Computed values

HSE gives V_O–S complex near the a-HfO₂/a-In₃GaZn₂O₈ interface (a-In₃GaZn₂O₈ side of interface 1, d = 0.5 Å) (remark: one site in one model; shallow levels aren't counted; includes a wider rearrangement of the stack) an equilibrium trap charge state with EF at Ev of a-In₃GaZn₂O₈ of 4 e and a stable charge state at the CBM of amorphous In₃GaZn₂O₈ of 0.00 e. r²SCAN predicts that Mg replacing In near the interface of an amorphous Al₂O₃ layer on amorphous In₃GaZn₂O₈ (a-In₃GaZn₂O₈ side of interface 1, d = 2.4 Å) (remark: one site in one model; shallow levels aren't counted; includes a wider rearrangement of the stack) has an equilibrium trap charge state with EF at Ev of a-In₃GaZn₂O₈ of 1 e and a stable charge state at the CBM of amorphous In₃GaZn₂O₈ of -1 e.